Ru₂SiGe₃ in P3m1 by DFT-HSE06 → density of states N(E) averaged over approximately EF ± 0.2 eV 0.354 states/eV per atom
LaInAl3 in I4mm by r2SCAN+SOC → density of states N(E) averaged over approximately EF ± 0.2 eV 0.502 states/eV per atom
Ti-Sn compound Ti₂Sn in P6₃/mmc by AM05 → density of states N(E) averaged over approximately EF ± 0.2 eV 0.610 states/eV per atom
Sc-Ti-Mo compound ScTiMo₄ in F4̄3m, fixed ScHfMo₄ cell by DFT-HSE06 → density of states N(E) averaged over approximately EF ± 0.2 eV 0.656 states/eV per atom
bismuth copper oxide BiCuO₄ in Cmmm, under biaxial strain of -1% in the (001) plane by MGGAC → density of states N(E) averaged over approximately EF ± 0.2 eV 0.395 states/eV per atom
Nb₂Ta₂CN₃ in P3m1, fixed Nb₂Mo₂CN₃ cell by DFT-HSE06 → density of states N(E) averaged over approximately EF ± 0.2 eV 0.333 states/eV per atom
V-Al compound V₂Al₃ in C2/m by DFT-r2SCAN → density of states N(E) averaged over approximately EF ± 0.2 eV 0.342 states/eV per atom, Drude ħω_p (rms average over x, y and z) 3.634 eV, (ρλ)_avg over directions 18.51 10⁻¹⁶ Ω m²
MgRuGa in Pmmm by DFT-HSE06 → density of states N(E) averaged over approximately EF ± 0.2 eV 0.324 states/eV per atom, average Fermi velocity 7.404 10⁵ m/s
vanadium indium nitride V₂InN in P6₃/mmc, fixed Ti₂InN cell by r2SCAN+rVV10 → density of states N(E) averaged over approximately EF ± 0.2 eV 0.872 states/eV per atom
alpha′-Ag₃In in Pm3̄m, +1.12% shear deformation between [001] and [110] by r2SCAN-L → density of states N(E) averaged over approximately EF ± 0.2 eV 0.311 states/eV per atom, average Fermi velocity 11.98 10⁵ m/s, strain energy -0.027 meV atom⁻¹, tangential stress 0.109 GPa
Nb-Ti-Mo compound Nb₂TiMo in Fm3̄m, fixed Nb₂WMo cell by DFT-r2SCAN → density of states N(E) averaged over approximately EF ± 0.2 eV 1.451 states/eV per atom, average Fermi velocity 4.518 10⁵ m/s, Drude ħω_p (rms average over x, y and z) 7.615 eV, (ρλ)_avg over directions 4.510 10⁻¹⁶ Ω m²
Ru-Pt compound Ru₂Pt₃ in R3̄m by r2SCAN+SOC → density of states N(E) averaged over approximately EF ± 0.2 eV 0.999 states/eV per atom
Pd-Au compound Pd₄Au in C2/m by DFT (LDA) → density of states N(E) averaged over approximately EF ± 0.2 eV 1.669 states/eV per atom
Sr-Sc-Ga compound SrScGa₂ in Amm2 by optB88-vdW → density of states N(E) averaged over approximately EF ± 0.2 eV 0.714 states/eV per atom, average Fermi velocity 3.227 10⁵ m/s
CaLa₂SbN in P4/mmm by DFT-r2SCAN → density of states N(E) averaged over approximately EF ± 0.2 eV 0.621 states/eV per atom, Drude ħω_p (rms average over x, y and z) 4.332 eV, ab-plane unscreened plasma frequency 4.277 eV, c-axis unscreened plasma energy 4.439 eV, (ρλ)_avg over directions 14.86 10⁻¹⁶ Ω m², basal-plane ρλ 14.92 10⁻¹⁶ Ω m²
Sn₅GeSi₃C in Cm, under biaxial strain of -4.5% in the (001) plane by HSE12 → density of states N(E) averaged over approximately EF ± 0.2 eV 0.035 states/eV per atom, strain energy 44.87 meV atom⁻¹, mean in-plane stress σ∥ (positive = tensile) -6.748 GPa